Density: theory against experiment

Ca5Al6O14 (Cmc21): measured: 3067 kg/m³, or 3.067 g/cm³ (X-ray density) | calculated: HSE06 3.05 g/cm³; r²SCAN 3.06 g/cm³; r2SCAN0 3.1 g/cm³
Pu2Co (P-62m): measured: 14 g/cm³ (Fe2P type, X-ray) | calculated: PBEsol 15.7 g/cm³
EuBe13 (Fm-3c): measured: 3.282 g/cm³ (X-ray density) | calculated: r²SCAN 3.28 g/cm³
hexagonal PuH3 (P63/mmc): measured: 9.61 g/cm³ (PuH3 type, hexagonal, X-ray) | calculated: r²SCAN 10 g/cm³
chalcopyrite CuAlSe2: measured: 4.7 g/cm³ (chalcopyrite); 4.69 g/cm³ (chalcopyrite, 298 K) | calculated: PBE 4.639 g/cm³; r²SCAN 4.77 g/cm³; r2SCAN+D3(BJ) 4.852 g/cm³; HSE06 4.7 g/cm³; r2SCAN+rVV10 4.83 g/cm³; HSEsol 4.85 g/cm³; LDA 4.958 g/cm³; PBEsol 4.835 g/cm³
apatite-type Pb5V3O12Cl: measured: 6.88 g/cm³ (vanadinite); 6.8 g/cm³ (vanadinite); 6.93 g/cm³ (apatite, calculated from unit cell) | calculated: r²SCAN 6.86 g/cm³; r2SCAN+rVV10 7.04 g/cm³
B2 TlBr: measured: 7.557 g/cm³ (cubic, 290.3 K) | calculated: vdW-DF-cx 7.77 g/cm³; PBEsol 7.909 g/cm³; PBE 7.096 g/cm³; r2SCAN+rVV10 7.68 g/cm³; HSE06 7.19 g/cm³; r²SCAN 7.39 g/cm³
MnBi (P63/mmc): measured: 9040 kg/m³, or 9.04 g/cm³ (NiAs type) | calculated: PBE 9.46 g/cm³; PBEsol 10.07 g/cm³